Computed values

Task: estimate the MS1 result for a (0001) film of Cr2Mn (about 12 Å thick ({111} on the underlying cubic axes), with W for the outermost Cr) (remark: doubtful).
Answer: density of states within about 0.2 eV of the Fermi energy 0.586 states/eV per atom, near-E_F spin polarization 28.37 % and maximum spin magnetic moment on a single atom 2.186 Bohr magnetons